compound	system	theory	remark	result
Br-exchanged Si(100)-(2×1):H (one H per dimer atom) with 6.8 H per nm² converted to Br	1.18 nm² cell	HSE06//r2SCAN+rVV10	r2SCAN+rVV10 missed its lab check on level shifts	highest occupied state of the slab relative to the vacuum level -6.23 eV; LUMO level of the slab relative to vacuum -4.54 eV
(101)-oriented alpha-cristobalite SiO₂ with a silanol number of 4.9 OH/nm2 (all single silanols)	reaction O-AlBr2* + H → O-AlBr* + HBr (ligand's removal by a hydrogen atom; following O-H* + AlBr3 → O-AlBr2* + HBr; the grafted Al is bonded to one O and one OH of the surface), 1.63 nm² cell	r2SCAN+rVV10	-	slab HOMO energy vs. vacuum before reaction -7.83 eV; vacuum-referenced LUMO level of the slab prior to the reaction -1.95 eV; surface-normal dipole of the simulation cell at the TS minus that of the surface before reaction (positive outwards) 0.11 e Å